Calculated properties

r2SCAN ΔSCF on r2SCAN+rVV10 geometries predicts that a surface Hf atom (bonded to 6 O, and to C of the adsorbate; 0.9 Å below the adsorbate-free surface's top heavy atom) beside intact adsorbed AlMe2(OiPr) on bare (1̄11) surface of monoclinic HfO₂ (coverage 0.76 × 10¹⁴ cm⁻²) (remark: its lab check passed, but had no case like this; its calibration, in a metal, may not carry over; less sure for a transition metal in a compound) has a core-level Hf 4f7/2 binding energy (from the vacuum level of the adsorbate-free surface, calibrated to one measured line) of 21.76 eV.